Computed values

compound, space group, case, theory, remark, result, lab value
orthorhombic VNb₂Ta₂C₅, "Imm2, no. 44", -, GGA-PBEsol, -, DOS within ~0.2 eV of EF 0.410 states/eV per atom, -
tetragonal CdSnS₂, "P4/mmm, no. 123", in the SnGeS₂ lattice, r2SCAN meta-GGA, -, DOS within ~0.2 eV of EF 0.159 states/eV per atom, -
L12 GaPt₃, -, -, GGA-PBEsol, -, DOS within ~0.2 eV of EF 0.625 states/eV per atom; avg. Fermi velocity vF 3.541 10⁵ m/s, -
BaSrRuO4, I4mm, -, GGA-PBE, -, DOS within ~0.2 eV of EF 0.492 states/eV per atom; spin polarisation in the vicinity of the Fermi level 13.10 %, -
hexagonal WP (tungsten monophosphide), "P6̄m2, no. 187", -, GGA-PBE, -, DOS within ~0.2 eV of EF 0.401 states/eV per atom; avg. Fermi velocity vF 6.564 10⁵ m/s, -
monoclinic CoMnSb₂As₂, "Pm, no. 6", at a pressure of 4 GPa, GGA-PBE, -, DOS within ~0.2 eV of EF 0.591 states/eV per atom; spin polarisation in the vicinity of the Fermi level -48.18 %; largest on-site spin moment 1.006 μ_B, -
rock-salt hafnium(IV) carbide, "Fm3̄m, no. 225", "+3.38% shear, axes [001] and [110]", vdW-DF-cx, -, DOS within ~0.2 eV of EF 0.143 states/eV per atom; E_strained − E_unstrained 7.687 meV/atom; shear stress τ 5.923 GPa, -
hexagonal WTaSe₂Te₂, "P6̄m2, no. 187", -, DFT-LDA, -, DOS within ~0.2 eV of EF 0.829 states/eV per atom, -
rhombohedral TiBi₂LaO₆, "R3, no. 146", -, DFT-LDA, -, DOS within ~0.2 eV of EF 0.223 states/eV per atom, -
monoclinic Bi₂Sn₂Ni₃, "C2/m, no. 12", +3% biaxial strain parallel to (001), r2SCAN meta-GGA, -, DOS within ~0.2 eV of EF 0.464 states/eV per atom; E_strained − E_unstrained 13.74 meV/atom; average in-plane stress (tensile positive) 3.728 GPa, -
cubic MnCo₃, "Pm3̄m, no. 221", +0.5% biaxial strain parallel to (001), GGA-PBEsol, doubtful, DOS within ~0.2 eV of EF 1.938 states/eV per atom; avg. Fermi velocity vF 2.158 10⁵ m/s; E_strained − E_unstrained 0.675 meV/atom; average in-plane stress (tensile positive) 2.338 GPa, -
monoclinic ordered Ga₂S₁.₅Se₁.₅, "P2/m, no. 10", -, PBEsol+D3(BJ), doubtful, DOS within ~0.2 eV of EF 0.203 states/eV per atom, -
theta-Ni2Si, P63/mmc, -, DFT-LDA, -, DOS within ~0.2 eV of EF 0.575 states/eV per atom, -
rhombohedral FePd (iron palladium), "R3̄m, no. 166", at a pressure of 1.5 GPa, r2SCAN meta-GGA, -, DOS within ~0.2 eV of EF 0.811 states/eV per atom; avg. Fermi velocity vF 4.121 10⁵ m/s; spin polarisation in the vicinity of the Fermi level -68.48 %; largest on-site spin moment 3.089 μ_B, "FePd (CuAu type, P4/mmm) at ambient pressure: ordered moment = 2.9 μB (for Fe, ordered state)"
SbTaBi2Cl2, P-6m2, -, rev-vdW-DF2, -, DOS within ~0.2 eV of EF 0.443 states/eV per atom, -
orthorhombic TiTaO₄, "Cmmm, no. 65", -, GGA-PBEsol, -, DOS within ~0.2 eV of EF 0.541 states/eV per atom; spin polarisation in the vicinity of the Fermi level 40.87 %; largest on-site spin moment 0.429 μ_B, -
hcp aluminium, "P6₃/mmc, no. 194", -, GGA-PBEsol, -, DOS within ~0.2 eV of EF 0.410 states/eV per atom; avg. Fermi velocity vF 15.03 10⁵ m/s, -
Ga2Al2N3As, Pm, "+2% uniaxial strain along [100], other dimensions held", GGA-PBEsol, -, "DOS within ~0.2 eV of EF 0.068 states/eV per atom; E_strained − E_unstrained 4.044 meV/atom; uniaxial stress (+ tensile, − compressive) 4.884 GPa", -
hexagonal SnAlAu₂, "P6̄m2, no. 187", uniaxial strain ε = -2.25% along [0001], SCAN, -, "DOS within ~0.2 eV of EF 0.271 states/eV per atom; avg. Fermi velocity vF 11.39 10⁵ m/s; E_strained − E_unstrained 5.185 meV/atom; uniaxial stress (+ tensile, − compressive) -3.463 GPa", -
tetragonal AlSb (aluminium antimonide), "P4/mmm, no. 123", -, GGA-PBE, -, DOS within ~0.2 eV of EF 0.544 states/eV per atom; avg. Fermi velocity vF 12.62 10⁵ m/s, -
VFe, Pm-3m, -, GGA-PBEsol, -, "DOS within ~0.2 eV of EF 1.334 states/eV per atom; avg. Fermi velocity vF 2.797 10⁵ m/s; spin polarisation in the vicinity of the Fermi level 60.89 %; largest on-site spin moment 0.925 μ_B; unscreened plasma energy averaged over polarisation directions 5.599 eV; product of resistivity and electron mean free path, averaged over directions 5.366 10⁻¹⁶ Ω m²", "ordered moment = 1.14 μB (CsCl type, ordered, for Fe, approximate, derived from sublattice moments of 80% ordered sample)"
PtMoS₄, -, freestanding sheet, GGA-PBEsol, -, DOS within ~0.2 eV of EF 0.730 states/eV per atom, -
WMoTe4, -, sheet, GGA-PBEsol, -, DOS within ~0.2 eV of EF 0.188 states/eV per atom, -
rhombohedral InSbTe₃, "R3m, no. 160", -, TPSS, doubtful, DOS within ~0.2 eV of EF 0.155 states/eV per atom, -